DFT results

Within r2SCAN+rVV10, Cu2VS2 (P-1) (remark: the magnetic order is undecided) is found to have a largest atomic moment of 1.77 μB, a magnetisation of 0.29 T and a size of the spin polarisation at Fermi level of 60 %.
Within r2SCAN+U, K2NiAlO4 (I-4) is found to have a largest atomic moment of 1.96 μB, a magnetisation of 0.30 T and a lead of parallel spins over the best other order of 2 meV per magnetic atom.
Within r²SCAN, monoclinic RuAlO4 (P2_1/c, No. 14) is found to have a largest atomic moment of 1.40 μB, a magnetisation of 0.00 T and a lead of parallel spins over the best other order of -166 meV per magnetic atom.
monoclinic V3C2 (C2/m, No. 12) was studied in r²SCAN (remark: the magnetic order is undecided), where its largest atomic moment equals 0.25 μB, its magnetisation equals 0.06 T, its size of the spin polarisation at Fermi level equals 11 % and its lead of parallel spins over the best other order equals 1.5 meV per magnetic atom.
Within r2SCAN+U, tetragonal VMnO4 (I4_1md, No. 109) is found to have a largest atomic moment of 2.73 μB, a magnetisation of 0.81 T and a lead of parallel spins over the best other order of 20.7 meV per magnetic atom.
triclinic Tc2MoLa4LiO12 (P-1, No. 2) was studied in HSE, where its largest atomic moment equals 1.64 μB, its magnetisation equals 0.14 T and its lead of parallel spins over the best other order equals -130 meV per magnetic atom.
Within r²SCAN, HfFe4P2 (P42/mnm) is found to have a largest atomic moment of 2.42 μB, a magnetisation of 1.21 T, a size of the spin polarisation at Fermi level of 44 % and a lead of parallel spins over the best other order of 40 meV per magnetic atom.
Within r²SCAN, SrIr2O5 (Pm) (remark: the magnetic order is undecided) is found to have a largest atomic moment of 0.75 μB, a magnetisation of 0.05 T, a size of the spin polarisation at Fermi level of 19 % and a lead of parallel spins over the best other order of -3 meV per magnetic atom.
Within r²SCAN, orthorhombic Ru3O4 (Pmn2_1, No. 31) is found to have a largest atomic moment of 1.03 μB, a magnetisation of 0.00 T and a size of the spin polarisation at Fermi level of 0.00 %.
triclinic IrLi2TeSe5 (P1, No. 1) was studied in r²SCAN (remark: the magnetic order is undecided), where its largest atomic moment equals 0.14 μB, its magnetisation equals 0.04 T, its size of the spin polarisation at Fermi level equals 23 % and its lead of parallel spins over the best other order equals 4 meV per magnetic atom.
trigonal NbBiSb2Te6 (P31m, No. 157) was studied in r2SCAN+rVV10 (remark: the magnetic order is undecided), where its largest atomic moment equals 0.49 μB, its magnetisation equals 0.02 T, its size of the spin polarisation at Fermi level equals 6 % and its lead of parallel spins over the best other order equals 0.0 meV per magnetic atom.
SrSc2O2 (P4/nmm) was studied in r²SCAN, where its largest atomic moment equals 0.15 μB, its magnetisation equals 0.00 T and its size of the spin polarisation at Fermi level equals 0.00 %.